DFT results

Crystal; Case; Method; Remark; (0/-1) charge transition level below the CBM [eV]; (-1/-2) charge transition level below the CBM [eV]; (0/-1) charge transition level above the VBM [eV]; (-1/-2) charge transition level above the VBM [eV]
interstitial O in amorphous InGaZnO4 (cooled at 270 K/ps); at a site where it rests at charge 0 as a peroxide ion, with O bonded to Zn at 1.94 Å, Zn at 1.98 Å, and O bonded to Zn at 1.93 Å, In at 2.15 Å; HISS; "a learned potential made the glass; not checked against measurements, and a related check on crystals missed; a single hole may be bound too weakly; one site in one model"; 1.09; 1.01; 2.16; 2.24